[r2SCAN+rVV10//rev-vdW-DF2] CH2CH2I adsorbed on Ir(111) precovered with 2.5 Me-amd per nm², 1.61 nm² cell, Me-amd: N,N'-dimethylacetamidinate (remark: the same calculation in rev-vdW-DF2 missed its lab check on clean surfaces; the clean surface's cell may differ in width): change in adsorption energy from the clean surface (positive if weaker) = 0.55 eV
[HSE06] F_i defect in amorphous Ga-Zn oxide, cation ratio Ga:Zn = 2:1, site where it relaxes to a fluoride ion in the -1 charge state, F coordinated to Ga (2.05 Å) and Zn (2.05 Å), Fermi level at the CBM, relative to ½F₂ (remark: a learned potential made the glass; not checked against measurements; one site in one model; includes a lasting rearrangement of the glass): formation energy (charge -1) = -4.08 eV
[HSE06-D3(BJ)//r2SCAN+rVV10] Ge(111), with one H on each top Ge atom, etch step (*Ge)GeF3 + HF(g) + HF(g) → *GeH + GeF4(g) + HF(g) (HF breaking the last Ge-Ge back bond, with a second HF as the proton's relay; once the site has reacted with 2 HF), 1.25 nm² cell (remark: not checked against measurements; a better way to the gas may need less; may include the relief of strain in an etched pit; other bonds change too; the product probably lies well above its usual form): desorption energy of both gaseous products = 0.50 eV
[HSE06] rutile tin(IV) oxide, Zn on the Sn site next to Al on the Sn site, lowest-energy configuration for each charge state (remark: the supercell may bias an open shell's anisotropy; not checked against measurements): lowest principal value of the elastic dipole (positive if it expands the crystal) (charge -2, Fermi level at the valence band top) = -11.2 eV, middle principal value of the elastic dipole (positive if it expands the crystal) (charge -2, Fermi level at the valence band top) = -7.1 eV, highest principal value of the elastic dipole (positive if it expands the crystal) (charge -2, Fermi level at the valence band top) = -2.1 eV
[DD-PBE0 on HSE06 geometries] diamond cubic elemental silicon, interstitial Co next to Zn on a lattice site, charge 0, spin 1/2, about Cs symmetry, nucleus: Si with 4 Si at 2.34 to 2.36 Å, 4.8 Å from the atom with the most spin (remark: the ground state is unsure; may be spin-contaminated): net spin on the atom (in its Voronoi cell) = -0.029 electrons
[HISS] interstitially incorporated C close to where the SiO₂ film meets the 4H-SiC(1-100) substrate, 0.6 Å into the amorphous SiO₂ layer from interface #2, charge-+2 geometry bonded to 1 C + 1 O, charge--2 geometry bonded to 1 C + 2 Si (remark: one site in one model; one charge is only metastable; not converged with the cell's size; the same calculation in HSE06 missed its lab check): transition level above valence band of 4H-SiC (-1/-2) = 3.98 eV
[HSE06-D3(BJ)//r2SCAN+rVV10] α-cristobalite SiO2(101) with 4.9 single silanols per nm², reaction Y-O-H* + LaCp3 → Y-O-La(C5H5)2* + CpH (next cycle's ligand exchange; following O-H* + YCp3 → O-Y(C5H5)2* + CpH and then O-Y(C5H5)2* + H2O → O-Y(C5H5)(OH)* + CpH and then O-Y(C5H5)(OH)* + H2O → O-Y(OH)2* + CpH; the grafted Y is bonded to three O and one OH of the surface), 1.63 nm² cell (remark: r2SCAN+rVV10 missed its lab check on barriers; a surface group had already gained or lost an atom, unlike in the equation; the starting fragment isn't quite the equation's): activation barrier (from the adsorbed state) = 1.25 eV, transition-state energy (relative to the separated reactants) = -0.70 eV, reverse barrier (from the adsorbed products) = 0.24 eV, overall barrier (largest rise from any state to a later one, desorption included) = 1.70 eV
[r2SCAN ΔSCF] rutile GeO2 in P42/mnm, F on O's site next to Ga on Ge's site, charge 0, atom: O with 2 Ge at 1.86 Å and 1 Ga at 1.93 Å, 1.9 Å from the defect (remark: such values missed their lab check): core-level O 1s binding-energy shift (relative to the perfect crystal) = -0.43 eV, initial-state part of the O 1s shift (relative to the perfect crystal) = -0.49 eV, final-state (screening) part of the O 1s shift (relative to the perfect crystal) = 0.06 eV
[r2SCAN with a full core hole] non-crystalline In–Ga–Zn oxide with [In]:[Ga]:[Zn] = 3:2:1, O atom (of a hydroxyl; neighbours Ga at 2.04 Å (which has 5 O), In at 2.22 Å (6 O), In at 2.41 Å (6 O); H at 0.972 Å; 0.97 Å from the defect) at interstitial H (charge +1; as a hydroxyl; nearest metals Ga at 2.5 Å, In at 2.6 Å, In at 2.8 Å, In at 3.1 Å and In at 3.3 Å), spectral broadening 1 eV, measured ZnO peak used as the energy calibration standard (remark: such values missed their lab check; a learned potential made the glass): onset of the O K-edge absorption (where the cross-section reaches 0.25 Mb) = 533.58 eV, centroid of the O K-edge absorption (over 528 to 548 eV) = 539.26 eV, peak energy of the O K-edge absorption (1st of 3 peaks) = 535.5 eV, peak energy of the O K-edge absorption (2nd of 3 peaks) = 539.4 eV, peak energy of the O K-edge absorption (3rd of 3 peaks) = 541.6 eV
[RPBE//r2SCAN+rVV10] bare In0.5Ga0.5As(110), etch step (*As)2(*Br)2InBr → the surface without it + InBr3(g) (InBr3 leaving; once the site has reacted with 3 Br2), 1.46 nm² cell (remark: not checked against measurements; the alloy is an ordered stand-in; the saddle covers only part of the step): activation barrier = 0.62 eV, overall barrier (largest rise from any state to a later one, desorption included) = 0.62 eV
[r2SCAN] non-crystalline In–Ga–Zn oxide with [In]:[Ga]:[Zn] = 2:1:3, O atom (bonded to 2 In and 1 Ga; 3.06 Å from the defect) at an O vacancy holding one H (charge -1; as H on metal; the missing O was bonded to 2 In and 2 Zn; nearest metals In at 2.2 Å, In at 2.3 Å, Zn at 2.4 Å, Ga at 2.9 Å and Zn at 3.0 Å) (remark: such values missed their lab check; a learned potential made the glass; it may ionize in a larger cell; metals trap two of the electrons, and in HSE06 such forms are almost never as stable as charge +1): quadrupole coupling C_Q of ¹⁷O = 4.41 MHz, field-gradient asymmetry η = 0.36
[PBE0-D3(BJ)/SMD//B3LYP-D4] SiH₂(SiH₃)-H cluster (silicon model) with its Si-H bond oxidized by H₂O₂ and HCl in aqueous solution, concerted oxidation pathway, 3 extra explicit waters, 1 mol L⁻¹ pre-associated etchant (remark: this method missed its lab check): Gibbs energy of the reactant complex relative to the separated reactants (25 °C) = 29.7 kJ/mol, Gibbs energy of the transition state relative to the separated reactants (Si-O forms, H-O forms, Si-H breaks, O-O breaks and H transfer, 25 °C) = 121.4 kJ/mol, Gibbs energy of the product complex relative to the separated reactants (25 °C) = -401.5 kJ/mol
[r2SCAN] missing As atom with added H near the Al₂O₃-on-As-terminated-GaAs(001) interface, depth 0.7 Å in the GaAs, upper As-terminated (001) face against Al₂O₃, interface 1 (remark: one site in one model; the glass itself may hold the carrier; includes a wider rearrangement of the stack; its depth differs with its charge; the same calculation in HSE06 missed its lab check): transition level above valence band of GaAs (-1/-2) = 0.62 eV
[r2SCAN ΔSCF on r2SCAN+rVV10 geometries] bare Mo(110), surface Mo atom (bonded to 10 Mo, and to 2 O and Ru of the adsorbate; level with the adsorbate-free surface's top heavy atom) beside intact adsorbed Ru(acac)3, coverage 0.65 per nm² (remark: its lab check passed, but had no case like this; partly dissociated, with a bond stretched by over 18%; at best metastable, as a reacted form is lower): core-level Mo 3d5/2 binding energy (from the Fermi level, calibrated to one measured line) = 228.10 eV, core-level Mo 3d5/2 binding-energy shift (relative to the substrate's own line) = 0.21 eV, initial-state part of the Mo 3d5/2 shift (relative to the substrate's own line) = 0.29 eV, final-state (screening) part of the Mo 3d5/2 shift (relative to the substrate's own line) = -0.08 eV
[harmonic transition-state theory on rev-vdW-DF2] HI* dissociation into H* and I* on CH₃-covered Ru(0001) (CH₃ coverage 6.9 nm⁻²), supercell area of 1.02 nm² (remark: this method missed its lab check on clean surfaces' barriers; the saddle has no imaginary mode on a rigid slab; the saddle is mainly another motion than the bond's breaking): log10 of the forward rate constant in s⁻¹ (200 °C) = 8.8, log10 of the forward rate constant in s⁻¹ (300 °C) = 9.3, log10 of the forward rate constant in s⁻¹ (400 °C) = 9.5, log10 of the backward rate constant in s⁻¹ (300 °C, per site at unit coverages) = -7.8
[r2SCAN+rVV10] Hf₀.₅Zr₀.₅O₂:Tm (6.25 cat%) in the monoclinic P21/c phase with compensating V_O on 1.56% of sites, unstressed, disorder represented by a single Hf₁₅Zr₁₅Tm₂O₆₃ quasirandom cell: density = 7.983 g/cm³, effective polar phonon frequency = 346 cm-1
[rev-vdW-DF2] Mo(C₆H₆)₂ adsorbed on the (110) facet of tetragonal-phase MoSi₂ terminated by molybdenum and silicon: zero-point energy change on adsorption = 0.02 eV, net Bader charge on the adsorbate = 0.10 e, work function change on adsorption (one adsorbate per 1.61 nm²) = -0.91 eV, highest harmonic wavenumber of the adsorbate = 3093 cm-1
[r2SCAN ΔSCF on r2SCAN+rVV10 geometries] pristine Cu₂O(111), surface Cu atom (bonded to 2 O; 1.1 Å below the adsorbate-free surface's top heavy atom; one of 2 alike) beside reacted AlMe3 (split into CH3Al (on O), CH3 (on O) and CH3CuO (with CuO from the slab, with no bond to the surface)), adsorption density 0.81 nm⁻² (remark: its lab check passed, but had no case like this; another termination may be more stable; the surface is metastable, as it has a lower form; includes a rearrangement of the slab; its calibration, in a metal, may not carry over; other products may be lower; less sure for a transition metal in a compound): core-level Cu 2p3/2 binding energy (from the vacuum level of the adsorbate-free surface, calibrated to one measured line) = 937.53 eV
[r2SCAN+rVV10] a-Si:H (10% H, H₁₂Si₁₀₈ cell), reaction Si-H + H2S → Si-SH + H2 of one molecule with one Si-H bond, one 1.5 Å bond taken for a low-energy product, attacked Si (1 H and 3 Si neighbours) and leaving H (1 Si neighbours) (remark: this method missed its lab check on reaction energies; a learned potential made the glass; some cells of the glass have a lower form): free energy of reaction (each gas at 1 bar, with the by-product removed to the gas, 25 °C) = -0.59 eV, free energy of reaction (each gas at 1 bar, with the by-product removed to the gas, 400 °C) = -0.48 eV, free energy of reaction (each gas at 1 bar, with the by-product removed to the gas, 900 °C) = -0.36 eV
[HSE06] monoclinic hafnium(IV) oxide, Zr on the Hf site next to Nb on the Hf site, charge -1, spin 1, about C1 symmetry, nucleus: Nb with 7 O at 2.11 to 2.28 Å, part of the defect and with the most spin (remark: not checked against measurements): quadrupole coupling eQVzz/h of ⁹³Nb = 45.2 MHz, field-gradient asymmetry η = 0.82
[PBEsol on rescaled r2SCAN geometries] TaP (tantalum monophosphide) in I4₁md, free-standing 1.14 nm thick (001) film, non-symmetric slab, 8 layers of atoms, tantalum-terminated upper face decorated with ordered hydrogen adatoms (9 nm⁻²), at 300 K, current parallel to the less resistive <100> axis in the film plane (remark: not checked against measurements): ballistic conductance per width (Fermi level shifted by -0.2 eV) = 8.23 G₀/nm, ballistic conductance per width (Fermi level shifted by -0.1 eV) = 8.45 G₀/nm, ballistic conductance per width (Fermi level shifted by +0.1 eV) = 5.78 G₀/nm, ballistic conductance per width (Fermi level shifted by +0.2 eV) = 4.78 G₀/nm
[r2SCAN] InGaZnO₄ (indium gallium zinc oxide) in P2/m, native O interstitial next to Al on the Ga site, Ga and Zn ordered in rows, charge -2, C1 symmetry, local vibrational mode: the highest of 3 found about its light atoms (remark: its lab check passed, but had no case like this; the structure may be metastable in r2SCAN): harmonic wavenumber = 827 cm-1, harmonic wavenumber (¹⁸O in place of ¹⁶O at the defect's O) = 825 cm-1, harmonic wavenumber (¹⁸O in place of ¹⁶O at an O 1.75 Å from the defect's Al) = 800 cm-1
[r2SCAN] 4H-carborundum, Li on the C site, 4H, C k site, +1 charge state, off-center Li, resembling a vacancy–interstitial pair: on-site force constant of Li (softest direction) = 8.0 eV/Å², on-site force constant of Li (intermediate direction) = 13.9 eV/Å², on-site force constant of Li (stiffest direction) = 14.6 eV/Å²
[LAK on r2SCAN geometries] amorphous ternary oxide containing gallium and zinc in a mole ratio of 1 to 5, O atom (bonded to 1 Ga and 3 Zn; 2.87 Å from the defect) at interstitial H (charge -1; as H on metal; nearest metals Zn at 1.7 Å, Zn at 1.8 Å, Zn at 2.8 Å, Zn at 3.3 Å and Zn at 3.4 Å) (remark: such values missed their lab check; a learned potential made the glass; usually not the lowest form at this charge): quadrupole coupling C_Q of ¹⁷O = 3.74 MHz
[transition-state theory on r2SCAN+rVV10 with PBEsol's prefactor] vanadium adatom on rhodium (110) (remark: this method missed its lab check on barriers; the adatom is metastable, as it's lower once it enters or rearranges the surface; functionals disagree on its spin; the slab's magnetism may be an artefact): rate per path of hopping in the easiest direction (25 °C) = 2.1e+10 s⁻¹, rate per path of hopping in the easiest direction (100 °C) = 4.9e+10 s⁻¹
[rev-vdW-DF2//r2SCAN+rVV10] (100) facet of δ-ZnCl₂, ligand transfer Cl* + Sn(acac)2 → acac* + SnCl(acac), which hands acac to a top Zn atom (originally bonded to 4 Cl), 1.82 nm² supercell (remark: r2SCAN+rVV10 missed its lab check on barriers; a lower path may exist; includes a rearrangement after desorption; no saddle was found): overall barrier (largest rise from any state to a later one, desorption included) = 1.05 eV
[r2SCAN] zircon (ZrSiO₄), Sr on the Zr site: distance from the Sr atom to its nearest neighbour, O (charge 0) = 2.25 Å, displacement of the Sr atom from the lattice site (charge 0) = 0.20 Å, distance from the Sr atom to its nearest neighbour, O (charge -1) = 2.26 Å, displacement of the Sr atom from the lattice site (charge -1) = 0.07 Å
[r2SCAN molecular dynamics] GaN (gallium mononitride) in P6₃mc, recoiling Ga atom, wurtzite, coordinated by 4 N, 192-atom supercell at 0 K, recoil direction about 3° from [11-20] and 33° from the direction to a bonded neighbor, impact parameter 0.2 Å with the Ga atom 3.2 Å ahead: farthest excursion of the struck atom (after a recoil of 11.9 eV) = 1.51 Å, farthest excursion of the struck atom (after a recoil of 14.3 eV) = 1.62 Å, farthest excursion of the struck atom (after a recoil of 17.2 eV) = 1.73 Å, farthest excursion of the struck atom (after a recoil of 20.6 eV) = 1.82 Å, farthest excursion of the struck atom (after a recoil of 24.8 eV) = 1.92 Å, farthest excursion of the struck atom (after a recoil of 29.7 eV) = 2.01 Å
[r2SCAN+rVV10] (001)-oriented monoclinic ZrO₂ after surface hydroxylation (7.5 × 10¹⁴ OH/cm² in bridging sites), surface Zr atom (bonded to 6 O, and to N of the adsorbate; 1.0 Å below the adsorbate-free surface's top heavy atom) beside the adsorbed product of the step O-H* + Ta(NtBu)(NEt2)3 → O-Ta(NtBu)(NEt2)2* + HNEt2, adsorption density 0.93 nm⁻² (remark: the product may have lower forms): shortest bond length Zr-O = 2.01 Å, longest bond length Zr-O = 2.47 Å, bond length Zr-N (to the adsorbate) = 2.63 Å
[r2SCAN with half a core hole] non-crystalline In–Ga–Zn oxide with [In]:[Ga]:[Zn] = 5:1:3, hydroxyl's O at interstitial H (charge +1) (remark: such values missed their lab check; a learned potential made the glass; some sites aren't minima in HSE06; some sites include a lasting rearrangement of the glass): onset of the O K-edge absorption (where the cross-section reaches 0.25 Mb, with 1 eV broadening, calibrated to ZnO's measured peak, mean over 25 sites) = 533.29 eV, onset of the O K-edge absorption (where the cross-section reaches 0.25 Mb, with 1 eV broadening, calibrated to ZnO's measured peak, lowest of 25 sites) = 532.26 eV, onset of the O K-edge absorption (where the cross-section reaches 0.25 Mb, with 1 eV broadening, calibrated to ZnO's measured peak, highest of 25 sites) = 534.35 eV, scatter (1σ) of the onset of the O K-edge absorption (over 25 sites) = 0.51 eV, onset of the O K-edge absorption (where the cross-section reaches 0.25 Mb, with 1 eV broadening, calibrated to ZnO's measured peak, mean over the 8 sites where it's bonded to 2 In and 1 Zn) = 533.19 eV, onset of the O K-edge absorption (where the cross-section reaches 0.25 Mb, with 1 eV broadening, calibrated to ZnO's measured peak, mean over the 7 sites where it's bonded to 3 In) = 532.91 eV
[r2SCAN] amorphous ternary oxide containing indium and gallium in a mole ratio of 1 to 5, O atom (neighbours Ga at 1.82 Å (which has 4 O), Ga at 1.97 Å (4 O), In at 2.10 Å (5 O); 2.28 Å from the defect) at an O vacancy (charge +2; the missing O was bonded to 1 In and 2 Ga; nearest metals Ga at 2.2 Å, In at 2.3 Å, Ga at 2.7 Å, Ga at 2.9 Å and Ga at 3.3 Å) (remark: not checked against measurements; a learned potential made the glass; without the cell's charged background, about 0.2 eV higher per unit of positive charge; with the core hole its sign may differ): initial-state O 1s binding-energy shift (relative to its element's mean in the defect-free film) = 0.83 eV, initial-state O 1s binding-energy shift (relative to the same atom without the defect) = 1.11 eV
[HSE06 on r2SCAN geometries] non-crystalline In–Ga–Zn oxide with [In]:[Ga]:[Zn] = 2:1:1, In atom (bonded to 4 O; 3.95 Å from the defect) at an O vacancy holding two H (charge 0; as two H on metals; the missing O was bonded to 3 In; nearest metals In at 1.9 Å, In at 2.1 Å, In at 2.3 Å, In at 3.1 Å and Ga at 3.4 Å) (remark: such values missed their lab check, which had only other elements; a learned potential made the glass): quadrupole coupling C_Q of ¹¹⁵In = 138 MHz